First-principles data

Crystal & Space group & Case & Functional & Remark & Net spin moment (charge -3) [μB] \\
\hline
HfO2 & Pca2_1 & substitutional tantalum on the hafnium site adjacent to substitutional yttrium on the hafnium site & HSE06 & some electrons of Ta_Hf–Y_Hf(-3) may be the host's own & 1 \\